According to transition-state theory on rev-vdW-DF2//r2SCAN+rVV10, the reaction O-AlMeCl* + H → O-AlMe* + HCl (ligand's removal by a hydrogen atom; following O-H* + AlMe2Cl → O-AlMeCl* + CH4; the grafted Al is bonded to one O and one OH of the surface) on α-cristobalite SiO₂(101) slab with 4.9 single Si–OH groups per square nanometer of surface (slab area 1.63 nm² per cell) (remark: not checked against measurements) has a log10(r/s⁻¹) per free site from the gas at 1 Torr and 100 °C of -5.4, a log10(r/s⁻¹) per free site from the gas at 1 Torr and 200 °C of -3.1, a log10(r/s⁻¹) per free site from the gas at 1 Torr and 300 °C of -1.6 and a log10(r/s⁻¹) per free site from the gas at 1 Torr and 400 °C of -0.5.